DFT results

DFT (PBEsol) run on CdIn3 (space group Pm-3m) finished: ωln = 5.6 meV, intrinsic London penetration depth = 27 nm, ξ_clean = 415 nm, superconducting gap variation over the Fermi surface = 30 %, λ⟨ω²⟩ = 48 meV²
DFT (PBEsol) run on B2Mo3 (space group P4/mbm) finished: ωln = 26.6 meV, intrinsic London penetration depth = 44 nm, ξ_clean = 91 nm, superconducting gap variation over the Fermi surface = 27 %, λ⟨ω²⟩ = 681 meV²
DFT (PBEsol) run on Cu2Sr (space group P6/mmm) finished: ωln = 11.9 meV, λ⟨ω²⟩ = 36 meV²
DFT (PBEsol) run on Ca2Pt (space group Fm-3m) finished: ωln = 10.5 meV, λ⟨ω²⟩ = 17 meV²
DFT (PBEsol) run on AsLiNbSi (space group P4/nmm) finished: ωln = 25.1 meV, intrinsic London penetration depth = 66 nm, ξ_clean = 1464 nm, λ⟨ω²⟩ = 344 meV²
DFT (PBEsol) run on BaPtAg3 (space group I4mm) finished: ωln = 8.4 meV, λ⟨ω²⟩ = 26 meV²
DFT (PBEsol) run on CSTi2 MAX phase finished: ωln = 38.0 meV, λ⟨ω²⟩ = 249 meV²
DFT (PBEsol) run on Zr6PbBi (space group Pm-3) finished: ωln = 10.4 meV, intrinsic London penetration depth = 78 nm, ξ_clean = 14 nm, superconducting gap variation over the Fermi surface = 37 %, λ⟨ω²⟩ = 217 meV²